{"compound": "amorphous InGaZnO4 (cooled at 270 K/ps)", "system": "O atom (bonded to 3 Ga; 2.85 Å from the defect) at an O vacancy (charge 0; the missing O was bonded to 1 In, 1 Ga and 2 Zn; nearest metals Ga at 1.7 Å, In at 1.8 Å, Zn at 2.5 Å, Zn at 2.6 Å and Ga at 3.4 Å)", "method": "HSE06 on r2SCAN geometries", "remark": "such values missed their lab check; a learned potential made the glass", "¹⁷O quadrupolar coupling constant C_Q [MHz]": 4.97}
{"compound": "surface reaction SiIN(C(CH3)(NCH3))(CH3)(ads) → Me-amd(ads) + SiI(ads) on NiSi2(111) (Si termination)", "system": "Me-amd: N,N'-dimethylacetamidinate", "method": "optB88-vdW//rev-vdW-DF2", "remark": "the same calculation in rev-vdW-DF2 missed its lab check; a lower path, on which other bonds change too, may exist", "E_TS − E_IS, with the adsorbed reactant as initial state [eV]": 0.83}
{"compound": "pair of neutral Y and Bi atoms in vacuum", "system": "lowest state found, head-on (180° c.m. scattering), c.m. energies", "method": "scalar-relativistic CCSD(T)", "remark": "not checked against measurements", "minimum internuclear distance at a collision energy of 300 eV [Å]": 1.000, "minimum internuclear distance at a collision energy of 1000 eV [Å]": 0.742, "minimum internuclear distance at a collision energy of 3000 eV [Å]": 0.538}
{"compound": "polar Pca2₁ ZrO2 with cation-site fractions of 12.5% La and 12.5% Nb", "system": "stress-free, Zr24La4Nb4O64 SQS supercell, one configuration", "method": "HSE06 on r2SCAN+rVV10 geometries", "remark": "not checked against measurements; the polar phase is strongly distorted", "calculated E_g (counting any defect levels) [eV]": 4.74}
{"compound": "TiN(001)/a-Al2O3/TiN(001) stack with 5.2 extra O atoms per nm²", "system": "O atom (bonded to 4 Al at 1.79 to 2.16 Å; 3.9 Å into the amorphous Al2O3 from the electrode's outer plane) in a stack", "method": "LAK ΔSCF on r2SCAN geometries", "remark": "atoms' shifts narrowly missed their lab check; one small model of the interface; the stack has a lower, rebuilt form; the shift's zero is unsure by a few tenths of an eV", "O 1s core-electron binding energy shift (ΔCEBE), zeroed at the mean for amorphous Al2O3 lying 3 to 5.5 Å from the metal [eV]": 1.01}
{"compound": "NH on S's site in free-standing monolayer 1T-HfS2", "method": "HSE06", "remark": "the defect holds the carrier little better than the perfect sheet does; such values missed their lab check", "trap level E_t − E_v (+2/0) [eV]": -0.31, "trap depth E_c − E_t (+2/0) [eV]": 2.49, "ε(+2/0) − E_vac [eV]": -7.37}
{"compound": "gaseous SiF(NH2)2", "system": "name: diamidofluorosilicon", "method": "ωB97M-V//ωB97X-D3(BJ)", "remark": "not checked against measurements", "vertical ionization potential [eV]": 7.85, "first adiabatic ionization energy [eV]": 6.21, "vertical electron affinity [eV]": 0.54, "adiabatic electron affinity (EA_a) [eV]": 1.24, "anion VDE [eV]": 2.21}
{"compound": "dissociative electron ionisation of an isolated BCl(PH3) molecule into B(PH3)⁺, atomic chlorine and 2 outgoing electrons", "method": "r2SCAN-D4//ωB97X-D3(BJ)", "remark": "not checked against measurements; a ground state's spin is unsure; the neutral has a lower form", "thermochemical threshold at 0 K [eV]": 11.78}
{"compound": "clean C54-TiSi2(001) surface", "system": "reaction MoCl5 → MoCl4* + Cl* at a full inhibitor layer of butylphosphonic acid (bound by BuPO3H2 → PC4H10O3* + H*; 3.8 per nm²), less one molecule per cell,, 1.57 nm² supercell", "method": "optB88-vdW//r2SCAN+rVV10", "remark": "not checked against measurements; an unconfirmed saddle; other bonds change too; the slab has a lower form", "apparent barrier (transition state vs. separated reactants) [eV]": -2.60, "ΔE_TS = E_TS(with inhibitor) − E_TS(without inhibitor), best site on each surface [eV]": 4.20}
{"compound": "beta-trisilicon tetranitride", "system": "nearest-neighbor V_N–Al_Si pair, charge +1, spin 1/2, on the N site with 3 Si at a mean 1.73 Å, about Cs symmetry, nucleus: Si with 4 N at 1.72 to 1.76 Å, 2.97 Å from the atom with the most spin, mean of 2 alike", "method": "r2SCAN on HSE06 geometries", "remark": "this charge is never the stable one", "spin density integrated over the atom's Voronoi cell [electrons]": 0.003}
{"compound": "cyclo-CH2CH2CH2CHCH adsorbed on Ru(0001)", "method": "detailed balance with unit sticking on optB88-vdW//rev-vdW-DF2", "remark": "the same calculation in rev-vdW-DF2 missed its lab check on binding energies", "common logarithm of the desorption rate coefficient k_des in s⁻¹ at 200 °C": 2.8, "common logarithm of the desorption rate coefficient k_des in s⁻¹ at 300 °C": 5.4, "common logarithm of the desorption rate coefficient k_des in s⁻¹ at 400 °C": 7.2}
{"compound": "electron-induced loss of a singly charged bromine cation from gas-phase ZnHBr leaving neutral ZnH and 2 free electrons", "method": "PBE0-D3(BJ)//ωB97X-D3(BJ)", "remark": "not checked against measurements", "thermochemical threshold at 0 K [eV]": 15.77}
{"compound": "the aqueous cleavage of the Si-H bond of Si(SiH3)3-H (a cluster model of silicon) by HF2⁻ with NH4⁺", "system": "3 further explicit waters, etchant at 1 mol/L, its parts already together, associative path", "method": "ωB97M-V/SMD//B3LYP-D4", "remark": "this method missed its lab check", "relative electronic energy of the pre-reactive complex (separated reactants set to zero) [kJ mol⁻¹]": -24.0, "electronic energy of the first transition state (Si-F bond formation) relative to the separated reactants [kJ mol⁻¹]": 30.6, "E_elec rel. to isolated reactants (INT, adduct) [kJ mol⁻¹]": 17.6, "relative electronic energy of TS2 (Si–H scission with H transfer, separated reactants = 0) [kJ mol⁻¹]": 41.7, "E_elec(PC) rel. to isolated reactants [kJ mol⁻¹]": -66.3}
{"compound": "the gas-phase ion-pair formation e⁻ + MoBr2(CO) → MoBr2⁻ + CO⁺ + e⁻", "method": "ωB97M-V//ωB97X-D3(BJ)", "remark": "not checked against measurements", "thermochemical threshold at 0 K [eV]": 12.65}
{"compound": "SiBr3N(CH3)2(ads) → SiBr2N(CH3)2(ads) + Br(ads) on Si-terminated NbSi2(10-12)", "method": "harmonic transition-state theory on RPBE//rev-vdW-DF2", "300 °C reverse rate constant per site at unit coverages, log10(k/s⁻¹)": -2.6, "log10 of the reactive uptake coefficient per gas-surface collision at T = 300 °C": -14.3}
{"compound": "CH3CH(CH3)NCHCNC(CH2)CH2 adsorbed on Ni(111)", "method": "rev-vdW-DF2", "q_ads (Bader) [e]": -0.94, "adsorption-induced work function change at a coverage of one adsorbate per 1.32 nm² [eV]": -0.89, "maximum harmonic vibrational wavenumber of the adsorbate [cm-1]": 3081}
{"compound": "gas-phase reaction InMe2(NiPr2) → InMe2(NHiPr) + propene", "method": "transition-state theory on ωB97M(2)//PBE0-D3(BJ)", "remark": "not checked against measurements", "log10 k_uni (s⁻¹) in the high-pressure limit at 200 °C": -17.2, "log10 k_uni (s⁻¹) in the high-pressure limit at 300 °C": -11.8, "log10 k_uni (s⁻¹) in the high-pressure limit at 400 °C": -8.0}
{"compound": "a-Al2O3 with a surface OH coverage of 7.2 per nm²", "system": "reaction C3H7O* + H2 → iPrOH + H* at a full inhibitor layer of isopropanol (bound by iPrOH + OH* → C3H7O* + H2O; 3.6 per nm²), 1.11 nm² supercell", "method": "r2SCAN+rVV10", "remark": "one patch of a glass that a learned potential made; the slab has a lower form", "net Bader charge of the reacting O atom at the TS [e]": -1.31}
{"compound": "single N-for-Ni substitution 1.7 Å under the mixed Ni–Si termination of NiSi(111)", "system": "lattice constants ordered b < a < c, nitrogen displaced from the site upon relaxation", "method": "BEEF-vdW on rescaled rev-vdW-DF2 geometries", "remark": "the same calculation in rev-vdW-DF2 missed its lab check on pure metals", "E_f(N_Ni) vs. NH3(g) − 3/2 H2(g) and FM solid Ni [eV]": 1.40, "segregation energy relative to the equivalent site 4.0 Å below the surface (negative if this site is favored) [eV]": -1.21}
{"compound": "pair of neutral Sc and Rb atoms in vacuum", "system": "energetically most favorable electronic state identified", "method": "scalar-relativistic r2SCAN", "E_HOMO at R = 0.25 Å [eV]": -1.57, "E_HOMO at R = 0.3 Å [eV]": -3.21, "E_HOMO at R = 0.35 Å [eV]": -3.42, "E_HOMO at R = 0.4 Å [eV]": -3.60, "E_HOMO at R = 0.45 Å [eV]": -3.53, "E_HOMO at R = 0.5 Å [eV]": -3.48}
{"compound": "the gas-phase ion-pair formation e⁻ + CrOF → CrO⁺ + F⁻ + e⁻", "method": "B2GP-PLYP-D3(BJ)//ωB97X-D3(BJ)", "remark": "not checked against measurements; spin-contaminated", "thermochemical threshold at 0 K [eV]": 10.60}
{"compound": "Si vacancy on Rh-terminated Pnma Rh2Si(100)", "system": "lowest-energy termination, no surface reconstruction", "method": "r²SCAN", "remark": "not checked against measurements", "effective formation energy at 300 °C relative to the stoichiometric bulk crystal [eV]": 0.61}
{"compound": "gas-phase reaction SiPh(OMe)3 + NH3 → SiPh(NH2)(OMe)2 + MeOH", "method": "PBE0-D3(BJ)", "remark": "not checked against measurements; the barrier from the reactants' complex may be much higher", "single-step enthalpy of the transition state relative to separated reactants at 298 K [kJ mol⁻¹]": 108.5, "ΔS_act at 298 K, 1 bar (one step, reactants at infinite separation) [J/(mol K)]": -177}
{"compound": "bare RuAl (110) substrate", "system": "C atom (bonded to 2 H and 2 C; one of 2 alike) of intact adsorbed tricarbonyl(1,3-cyclohexadiene)ruthenium, adsorbed at an areal density of 1.00/nm²", "method": "RPBE ΔSCF on r2SCAN+rVV10 geometries", "remark": "its lab check passed, but had no case like this; a charge-transfer final state, so the main line may lie higher", "C 1s core-level binding energy (CLBE, Fermi-level reference, aligned to one measured peak) [eV]": 284.68}